First-principles data

At the DFT-PBE level, tetragonal TiTaO4 in I-4m2 shows a net magnetic moment μ of 0.1 μB per atom.